Simulation summary

Within DFT (r2SCAN), CaAu2Sn (space group Fm-3m) is found to have a states at the Fermi level per eV per atom of its element (Ca 3d) of 0.34, a states at the Fermi level per eV per atom of its element (Au 5d) of 0.079, a states at the Fermi level per eV per atom of its element (Sn 5s) of 0.023 and a states at the Fermi level per eV per atom of its element (Sn 5p) of 0.58. Within r2SCAN+rVV10, Rb₂NpSnTe₄ (space group P2/m, no. 10) is found to have a net moment of 0.00 μB/atom. Ta₂NiP (space group P2₁/m, no. 11) was studied in DFT (r2SCAN), where its colour CIELAB (L*) equals 76, its colour CIELAB (a*) equals 1, its colour CIELAB (b*) equals 3 and its colour CIELAB (C*) equals 3. Cs₂AsS₅ (space group P-1, no. 2) was studied in r2SCAN+rVV10, where its hole mass (at 24° from [01−1]) equals 1.3 m_e, its hole mass (at 7° from [011]) equals 2.8 m_e and its hole mass (along a) equals 22 m_e. BaGdAgTe₂Se (space group Cmcm, no. 63) was studied in r2SCAN+rVV10, where its electrons per atom (filled shells, Ag 4d) equals 9.8, its band centre from the valence band top (filled shells, Ag 4d) equals -4.14 eV, its electrons per atom (filled shells, Ba 5p) equals 6.0, its band centre from the valence band top (filled shells, Ba 5p) equals -13.23 eV, its electrons per atom (filled shells, Gd 5d) equals 1.9 and its electrons per atom (filled shells, Gd 4f) equals 7.1. Ba4AlSi3 (space group Pmm2) was studied in DFT (r2SCAN), where its plasma frequency equals 1.69 eV, its rms Fermi velocity equals 3.44 ×10⁵ m/s, its resistivity times mean free path equals 69.4 ×10⁻¹⁶ Ω m², its lowest plasma frequency equals 0.51 eV, its highest plasma frequency equals 2.41 eV and its resistivity times mean free path along best axis equals 39.2 ×10⁻¹⁶ Ω m². Within r2SCAN+rVV10, CsRb₂CaBr₅ (space group Immm, no. 71) is found to have a hole mass (along b) of 0.68 m_e, a hole mass (along a) of 42 m_e and a hole mass (along c) of 45 m_e. Within DFT (r2SCAN), Cu7Zn2Ga2 (space group Imm2) is found to have a field gradient Vzz (Ga) of -4.69 ×10²¹ V/m², a field gradient's asymmetry (Ga) of 0.85, a quadrupole coupling size (Ga) of 19.4 MHz and a highest NQR line (Ga) of 10.8 MHz. Within r2SCAN+rVV10, Cs₂In₆Ge₃Te₁₄ (space group P-3m1, no. 164) is found to have an electrons per atom (filled shells, Cs 5p) of 6.0, a band centre from the valence band top (filled shells, Cs 5p) of -8.66 eV, an electrons per atom (filled shells, In 5s) of 1.1, a band centre from the valence band top (filled shells, In 5s) of -5.97 eV, an electrons per atom (filled shells, In 5p) of 1.8 and an electrons per atom (filled shells, Ge 4s) of 1.6. SrMnCr₂O₈ (space group P-3m1, no. 164) was studied in r2SCAN+U, where its mean spins with what they induce (Mn) equals 5 μB. AgSn₂ (space group I4/mcm, no. 140) was studied in DFT (r2SCAN), where its volume equals 23.7 Å³/atom. Within r2SCAN+rVV10, CaBi₂Sb (space group P4/mmm, no. 123) is found to have a colour CIELAB (L*) of 90, a colour CIELAB (a*) of 1, a colour CIELAB (b*) of 3 and a colour CIELAB (C*) of 3. Sr₂FeNbO₆ (space group P2₁/c, no. 14) was studied in r2SCAN+U, where its log moment slope with log volume equals 0.04 and its hydrostatic bulk modulus equals 171 GPa. Cs2CaPu3O12 (space group P-1) was studied in r2SCAN+U, where its net spin moment (with spin-orbit coupling) equals 1.88 μB per formula unit. BaSr7Mn2Ti6O24 (space group Amm2) was studied in r2SCAN+U shifted to the HSE06 gap, where its computed onset above band gap equals 0.42 eV, its onset of direct absorption at 10 per μm equals 3.64 eV, its direct absorption at 589 nm equals 0.00 per μm and its efficiency of an ideal solar cell 0.5 μm thick by direct absorption equals 8.0 %. Within r2SCAN+rVV10, C₁₃H₈Cu₂N₂O₅ (space group C2/c, no. 15) is found to have a mean Bader charge (N) of -1.33 e, a mean Bader charge (H) of 0.11 e, a mean Bader charge (Cu) of 0.82 e, a mean Bader charge (C) of 0.49 e and a mean Bader charge (O) of -1.23 e. Ca₂OTe (space group P4/nmm, no. 129) was studied in DFT (r2SCAN), where its bulk over shear modulus equals 2.82, its longitudinal sound speed equals 4.54 km/s, its transverse sound speed equals 2.23 km/s, its mean sound speed equals 2.50 km/s, its Debye temperature equals 262 K and its minimum lattice thermal conductivity equals 0.62 W/(m K). Within DFT (r2SCAN), ordered SrIn₀.₂Ga₀.₈ (space group P4/mmm, no. 123) is found to have a resistivity times mean free path along worst axis of 103 ×10⁻¹⁶ Ω m². K₃CmV₂O₈ (space group P2₁/m, no. 11) was studied in DFT (r2SCAN), where its energy above hull equals 0.0 meV/atom, its cohesive energy equals 5.50 eV/atom, its density equals 4.49 g/cm³, its net moment equals 0.00 μB per formula unit and its formation energy with spin-orbit coupling equals -2.748 eV/atom. Sr₂Zn₇F₁₈ (space group P-1, no. 2) was studied in DFT (r2SCAN), where its electron mass (at 12° from [101]) equals 0.51 m_e and its electron mass (across that direction) equals 0.49 m_e. Na3CmI6 (space group C2) was studied in r2SCAN+rVV10, where its mean Bader charge (Na) equals 0.87 e, its mean Bader charge (Cm) equals 1.81 e and its mean Bader charge (I) equals -0.73 e. LaYO₂ (space group R-3m, no. 166) was studied in DFT (r2SCAN) (remark: metallic, and in good metals electrons carry most of the heat), where its bulk over shear modulus equals 2.33, its longitudinal sound speed equals 5.50 km/s, its transverse sound speed equals 2.88 km/s, its mean sound speed equals 3.22 km/s, its Debye temperature equals 348 K and its minimum lattice thermal conductivity equals 0.82 W/(m K). Within hybrid DFT (HSE06), ZnSeF (space group C2, no. 5) is found to have a computed band gap of 2.51 eV. Within r2SCAN+rVV10, Ba₄Se (space group Pm-3m, no. 221) is found to have a mean Bader charge (Ba) of 0.39 e and a mean Bader charge (Se) of -1.56 e.